## cubic WO3
WC results
computed E_g: 0.42 eV
measured: WO3 (phase not stated): band gap 2.7 eV (indirect, approximate)

## Hf3Ti3N4 (space group R32), at 8 GPa
r2SCAN meta-GGA results
(V − V_0)/V_0: -3.191 %

## tetragonal WSi2 (space group I4/mmm)
LDA (VWN) results
near-Fermi-level density of states (DOS, window half-width ≈ 0.2 eV): 0.086 states/eV per atom

## Sn4S3Se3Te2 (space group P3m1)
MACE-MPA-0 (machine-learned potential) results
remark: doubtful: it includes the strain energy of another functional's geometry
formation energy from the elements: -0.06 eV per atom

## Ba3HfTi2O9 (space group P4/mmm)
optB88-vdW results
remark: doubtful
hole effective mass (harmonic mean over directions): 1.232 m_e

## Zr4Sb5P3 (space group Pm)
DFT-LDA results
near-Fermi-level density of states (DOS, window half-width ≈ 0.4 eV): 0.279 states/eV per atom

## GeSi4C5 (space group Cm), +1.5% biaxial strain in the (100) plane
GFN1-xTB (tight binding) results
computed E_g: 0.00 eV

## Cd3ZnTe4 (space group Cm), -1.5% biaxial strain in the (001) plane
DFT-LDA results
average volume per atom: 31.6 Å^3/atom